First-principles data

formula	symmetry	case	measured	theory	remark	result
B1 RbBr(001)	-	film 17.0 angstroms in thickness	bulk RbBr (rocksalt, Fm-3m): band gap 7.4 eV	GGA-PBE	-	calculated band gap 4.17 eV
CuCo(001)	P2/m	film 6.1 angstroms in thickness	-	GGA-PBE	doubtful: it includes the strain energy of another functional's geometry	surface formation energy 1.63 J m-2